Computed values

When RbAgF3 (rubidium silver fluoride) (Pm-3m, #221) (started as Pm-3m) is calculated with LDA, the calculated Eg is 0.0 eV.